{"formula": "(0001) LaF3", "case": "reaction La(acnac)* + F* + Hacnac(g) → La(acnac)2* + HF(g) (acnac = 4-iminopent-2-en-2-olate) at a top La atom (originally bonded to 9 F), 1.33 nm² cell", "xc": "HSE06-D3(BJ)//r2SCAN+rVV10", "remark": "not checked against measurements; a state may be metastable", "reaction energy ΔE for taking up the ligand [eV]": 0.38}
{"formula": "reaction Al(CH3)* → Al* + CH3* on Al/Ni-terminated NiAl(110) precovered with 5.3 Al(CH3) per nm²", "case": "0.94 nm² cell", "xc": "harmonic transition-state theory on optB88-vdW//rev-vdW-DF2", "remark": "the same calculation in rev-vdW-DF2 missed its lab check on clean surfaces' barriers", "log10(kf/s⁻¹) at 200 °C": -5.7, "log10(kf/s⁻¹) at 300 °C": -2.5, "log10(kf/s⁻¹) at 400 °C": -0.3, "log10 of the reverse rate constant in s⁻¹ at 300 °C, per site at unit coverages": 8.9}
{"formula": "monoclinic HfO2", "case": "Si–vacancy defect pair (SiHf–VO), on the O site with 3 Hf neighbours at a mean 2.08 Å, net spin 1 μB at charge +1 and 0 μB at charge 0, in a metastable form at charge +1", "xc": "HISS", "remark": "one charge is never the lowest (negative U); such values missed their lab check", "PL band width W(0 K) for electron capture by the +1 state [eV]": 0.56}
{"formula": "an O vacancy with added H near the interface of amorphous HfO2 on amorphous Al2O3", "case": "0.1 Å into the amorphous Al2O3 from interface 1", "xc": "DFT-r2SCAN", "remark": "one site in one model; shallow levels aren't counted; the passivant doesn't stay bonded at the defect; the defect moves or rebonds away from this site; its depth differs with its charge", "equilibrium defect charge in the n-type limit, EF = EC of amorphous HfO2 [e]": -1}
{"formula": "zinc-blende CdTe", "case": "H interstitial (H_{i}), charge -1, atom: Cd with 1 H at 1.95 Å, 4 Te at 2.84 to 3.33 Å and 1 Cd at 3.35 Å, 2.0 Å from the defect", "xc": "PBEsol ΔSCF on r2SCAN geometries", "remark": "such values missed their lab check, which had only other elements", "Cd 3d core-level shift relative to the perfect crystal [eV]": -0.58}
{"formula": "N dangling bond plus added H (two Si back-bonds) near the Si3N4/Al0.25Ga0.75N polar-face interfaces", "case": "2.8 Å into the amorphous Si3N4 from interface 1, the metal face, (0001), of Al0.25Ga0.75N against Si3N4", "xc": "HISS", "remark": "one site in one model; a lower structure may be missing; not checked against measurements", "energy required to remove the H atom to a free neutral atom at fixed defect charge 0 [eV]": 4.90, "H binding energy relative to the gas-phase atom (positive when bound, EF midway between the VBM and CBM of Al0.25Ga0.75N) [eV]": 4.58, "binding energy relative to an isolated H atom with the Fermi level at the conduction band minimum of Al0.25Ga0.75N (positive = bound) [eV]": 2.27}
{"formula": "initially clean Mo(211) after adsorption of 2.1 Br atoms per nm²", "case": "reaction HBr(g) → Br(surface) + 1/2 H2(g), 0.97 nm² cell", "xc": "rev-vdW-DF2//r2SCAN+rVV10", "remark": "r2SCAN+rVV10 missed its lab check; its electronic state is in doubt; r2SCAN+rVV10's magnetism here may be an artefact", "average ΔE of reaction over the coverage range from zero to the present coverage [eV]": -2.61}
{"formula": "first transition state in the aqueous cleavage of the Ge-N bond of GeF3-NHGe(OH)3 (a cluster model of the oxidised surface of a nitride of Ge) by HF with H3O⁺", "case": "3 further explicit waters, etchant at 1 mol/L, its parts already together, associative path; at this point: Ge-O forms", "xc": "B3LYP-D4/C-PCM", "Ge–N(leaving group) distance [angstrom]": 1.776, "absolute value of the imaginary frequency [cm^-1]": 38, "r(Ge–O, forming) [angstrom]": 3.352, "forming bond–leaving group bond angle [°]": 72}
{"formula": "Al2O3/4H-SiC(0001) interface", "case": "O atom (bonded to 3 Al at 1.90 to 1.93 Å; 2.5 Å from the defect's centre; 2.1 Å into the amorphous Al2O3 from the interface at the C face (000-1) of 4H-SiC) at an O vacancy (charge 0; 2.1 Å into the amorphous Al2O3 from the interface at the C face (000-1) of 4H-SiC) in a stack", "xc": "DFT-HSE06", "remark": "one small model of the interface", "O IAO charge (ground state) [e]": -0.87}
{"formula": "amorphous In-Ga-Zn oxide (In:Ga:Zn = 2:1:3)", "case": "O atom (bonded to 1 In and 2 Zn at 1.83 to 2.08 Å), defect-free, quenched sample 7", "xc": "HSE06 on r2SCAN geometries", "remark": "such values missed their lab check; a learned potential made the glass", "C_Q (e²qQ/h) of ¹⁷O [MHz]": 4.53}
{"formula": "amorphous multicomponent oxide with In, Ga and Zn cations in a mole ratio of 1:3:6", "case": "O atom (bonded to 2 Ga and 2 Zn; 3.73 Å from the defect) at an O vacancy with one H 3.7 Å away (charge -1; as H on metal; the missing O was bonded to 1 Ga and 3 Zn; the metals nearest to the vacant site are Ga at 1.3 Å, Ga at 1.7 Å, Zn at 2.3 Å, Zn at 3.3 Å and Zn at 3.4 Å)", "xc": "LAK on r2SCAN geometries", "remark": "such values missed their lab check; a learned potential made the glass; metals trap two of the electrons, and in HSE06 such forms are almost never as stable as charge +1", "C_Q (e²qQ/h) of ¹⁷O [MHz]": 2.98}
{"formula": "GaSb (F-43m) with Si on 3.12% of the Ga sites (5.5×10²⁰ cm⁻³)", "case": "periodic array of neutral dopants, at the undoped r2SCAN+rVV10 lattice, no spin-orbit coupling", "xc": "TASK on r2SCAN geometries", "remark": "the same calculation in HSE06 missed its lab check; the sampled k-points may miss some valleys", "absorption-edge blueshift for the pristine host with as many added electrons and a uniform compensating background [eV]": 0.597, "optical mass of the pristine host at the same free-electron density with compensating jellium [m_0]": 0.175, "intraband plasma frequency of the pure host at equal electron doping with a homogeneous neutralizing background [eV]": 2.08}
{"formula": "wurtzite AlN", "case": "C–Hf defect pair (CN–HfAl), charge +1, spin 1/2, about C3v symmetry, nucleus: Al with 3 N at 1.87 to 1.89 Å and 1 C at 1.97 Å, 1.97 Å from the atom with the most spin, mean of 3 alike", "xc": "DFT-HSE06", "remark": "the isotropic part lacks core polarization", "isotropic hyperfine parameter a for ²⁷Al [MHz]": -23.6, "²⁷Al dipolar hyperfine coupling b (A∥ = a_iso + 2b) [MHz]": 1.85}
{"formula": "Ti", "sg": "P63/mmc", "case": "free-standing 1.78 nm thick (10-11) film, 16 atomic layers, both faces Ti-terminated and cut 0.37 Å above the next layer", "xc": "PBEsol on rescaled r2SCAN geometries", "remark": "functionals differ widely on its moments", "DOS at EF [states/(eV atom)]": 1.33}
{"formula": "Au", "sg": "Fm-3m, no. 225", "case": "Cl bound to a monovacancy, vacancies in equilibrium, under 1 bar each of HCl and H2, if no compound forms", "xc": "PBEsol on rescaled r2SCAN geometries", "remark": "not checked against measurements", "log10 of the chlorine solubility (atoms per host atom) at 100 °C": -32.3, "log10 of the chlorine solubility (atoms per host atom) at 400 °C": -19.8, "log10 of the chlorine solubility (atoms per host atom) at 800 °C": -13.9}
{"formula": "Zn-Sn co-doped wurtzite GaN with 25% Zn and 25% Sn on the cation sites", "case": "stress-free, one quasi-random Ga24Zn12Sn12N48 cell", "xc": "DFT (LDA)", "remark": "not checked against measurements", "cell length a [angstrom]": 3.247, "lattice constant c [angstrom]": 5.280}
{"formula": "interstitial O atom in the vicinity of the a-La2O3/a-SiO2 interface", "case": "3.3 Å into the amorphous La2O3 from interface 1, bonded to 3 La + 1 O at charge 0, bonded to 4 La at charge -2", "xc": "DFT-HSE06", "remark": "one site in one model; the defect moves or rebonds away from this site", "net spin moment, q = -1 [μ_B]": 1, "closest-neighbor bond length of the O atom, to La, charge state -1 [angstrom]": 2.306, "net atomic charge on the O atom from IAO population analysis, charge state -1 [e]": -0.79, "peak single-atom spin from Hirshfeld population analysis, on O, in the -1 charge state [μ_B]": 0.77}
{"formula": "Si diffusion along the (21-31) twin boundary in hcp Ru", "xc": "DFT-r2SCAN", "remark": "this method missed its lab check", "diffusion barrier of the Si_RuV_Ru pair along [-12-1-3] [eV]": 1.38, "migration barrier of the pair of substitutional Si and a vacancy on Ru sites (in the plane, perpendicular to [-12-1-3]) [eV]": 1.95, "Em^[-12-1-3] (Si interstitial/interstitialcy) [eV]": 1.70, "migration barrier of the Si interstitial or interstitialcy (in the plane, perpendicular to [-12-1-3]) [eV]": 2.20}
{"formula": "CuAl2 (100) surface", "sg": "I4/mcm, no. 140", "case": "C16 structure, 18.0 Å slab, relaxed in the 1×1 cell, a cut that shares one atomic plane's atoms between the two sides, with Al outermost on both sides", "xc": "DFT-r2SCAN", "E_vac − EF (the lower of its 2 distinct values) [eV]": 4.07, "E_vac − EF (the higher of its 2 distinct values) [eV]": 4.30}
{"formula": "Ga-Zn-O in the amorphous phase (Ga:Zn at. ratio 1:1)", "case": "O atom (bonded to 2 Ga and 1 Zn; 2.75 Å from the defect) at interstitial H (charge -1; as H on metal; nearest metals Zn at 1.6 Å, Zn at 1.8 Å, Ga at 3.1 Å, Ga at 3.1 Å and Zn at 3.3 Å)", "xc": "HSE06 on r2SCAN geometries", "remark": "such values missed their lab check; a learned potential made the glass; usually not the lowest form at this charge", "C_Q (e²qQ/h) of ¹⁷O [MHz]": 5.28}
{"formula": "W(110) (clean surface)", "case": "ordered monolayer of the carboxylic acid C12H22O2 (R-COOH → RCOO* + ½ H2, R = undec-10-enyl), 4.04 molecules per nm², 2 per cell", "xc": "optB88-vdW on rev-vdW-DF2 geometries", "remark": "not checked against measurements; a carboxylate has bent over, and binds through its carbon too", "reaction energy per molecule relative to the uncoated surface and gas-phase molecules (negative = favorable) [eV]": -3.38}
{"formula": "(In, Y)-codoped AlN in the rocksalt structure (4.17% and 4.17% of cation sites, respectively)", "case": "stress-free, one quasi-random Al44In2Y2N48 cell", "xc": "HSE06 on r2SCAN+rVV10 geometries", "remark": "not checked against measurements", "valence band offset relative to the wurtzite phase (anion-aligned) [eV]": 0.80, "ΔCBM vs. wurtzite, anion alignment [eV]": 0.91}
{"formula": "elementary step SiClF3* → SiF3* + Cl* at the Co/Si-terminated (110) surface of CoSi2", "xc": "RPBE//rev-vdW-DF2", "remark": "the reactant is unbound in this method, so this means little", "activation energy from the adsorbed reactant [eV]": 0.86}
{"formula": "transition state of the gas-phase abstraction Rh(EtCp)(cod) + CH3 → Rh(cyclo[C(CH2CH2)CHCHCHCH])(cod) + CH4", "case": "doublet path; cod: 1,5-cyclooctadiene", "xc": "ωB97X-D3(BJ)", "absolute value of the imaginary frequency [cm^-1]": 1845, "Hirshfeld fragment charge (first reactant) [e]": 0.03, "fragment spin population of reactant 1": 0.51}
{"formula": "alpha-quartz GeO2", "sg": "P3121", "case": "vacancy of O next to interstitial H, charge +1, C1 symmetry, local vibrational mode: the highest of 4, mainly a stretch of O-H", "xc": "HSE06 at r2SCAN's lattice", "remark": "rough, as the stretch pulls hard on its neighbours", "wave number within the harmonic approximation [cm^-1]": 3299}
{"formula": "Mg-Si co-doped wurtzite Al0.67Sc0.33N with 2.08% Mg and 2.08% Si on the cation sites", "case": "stress-free, one quasi-random Al30Sc16SiMgN48 cell", "xc": "r2SCAN+rVV10", "average Born effective charge of Al perpendicular to the c axis [e]": 2.64, "Z*33(Al), mean, with axis 3 along c [e]": 2.77, "average Born effective charge of Sc perpendicular to the c axis [e]": 2.98, "Z*33(Sc), mean, with axis 3 along c [e]": 3.24, "average Born effective charge of Mg perpendicular to the c axis [e]": 1.83, "Z*33(Mg), mean, with axis 3 along c [e]": 1.91}
{"formula": "aqueous dissociation ([Hf(HPO4)(H2O)6]^2+ = [Hf(HPO4)(OH)(H2O)4]^+ + H2O + H^+)", "case": "ligand, in any protonation state: phosphate", "xc": "r2SCAN-D4/SMD//B3LYP-D4 with 12 explicit outer waters", "remark": "the same calculation in ωB97M-V/SMD missed its lab check; the method's mean absolute error on like measurements is 2.6 log units", "pKa value at 25 °C": -0.9}
{"formula": "Nb4N3", "sg": "I4/mmm, no. 139", "case": "Si interstitial (Si_{i})", "xc": "DFT-r2SCAN", "Bader charge on Si [e]": -0.80, "magnetic moment on the Si atom [μ_B]": 0, "defect relaxation volume [Å³]": 13.3, "minimum Si-Nb distance [angstrom]": 2.34}
{"formula": "Si diffusion along the coincidence interface of Cu(111) with bcc Ta(110)", "case": "matched at 14:10 surface cells, rotated by 10.2°, Ta strained by 3.1% and -2.7%", "xc": "DFT-PBEsol", "remark": "the same calculation in r2SCAN missed its lab check; an idealized interface; may depend on the cell's width", "diffusion barrier of the Si_CuV_Cu pair along [-101] [eV]": 1.07, "diffusion barrier of the Si_CuV_Cu pair along [1-21] [eV]": 1.07}
{"formula": "amorphous multicomponent oxide with In, Ga and Zn cations in a mole ratio of 1:3:2", "case": "Zn atom (neighbours O at 1.95, 1.97, 1.98 and 2.13 Å; nearest metal Ga at 2.95 Å; 2.15 Å from the defect) at interstitial H (charge +1; as a hydroxyl; nearest metals Zn at 2.2 Å, Zn at 2.4 Å, In at 2.6 Å, Zn at 2.6 Å and Ga at 2.9 Å)", "xc": "LAK on r2SCAN geometries", "remark": "such values missed their lab check; a learned potential made the glass; the sign means little, as η is near 1", "⁶⁷Zn NMR quadrupolar coupling parameter C_Q [MHz]": 19.9, "quadrupole asymmetry parameter η": 0.94}
{"formula": "the aqueous oxidation of the Ge-H bond of GeH3-H by H2O2 with HF", "case": "3 further explicit waters, etchant at 1 mol/L, its parts already together, one-step oxidation", "xc": "ωB97M-V/SMD//B3LYP-D4", "remark": "this method missed its lab check; probably too high, as this functional overestimates saddles with a long O-O bond", "electronic energy of the transition state relative to the separated reactants (Ge-O forms, H-O forms, Ge-H breaks and O-O breaks) [kJ/mol]": 127.8}
{"formula": "single Nb atom on free-standing monolayer 1H-WSe2 with one Se of the top layer substituted by O", "xc": "rev-vdW-DF2 on r2SCAN+rVV10 geometries", "remark": "the same calculation in r2SCAN+rVV10 missed its lab check; at its deepest site the atom has taken the place of one W, which it pushed off; a lower state that displaces an atom of the sheet isn't counted", "binding energy at the most stable site, relative to the free atom (positive = bound) [eV]": 3.53, "energy of the lowest-energy site referenced to the adatom on the pristine sheet [eV]": -1.55}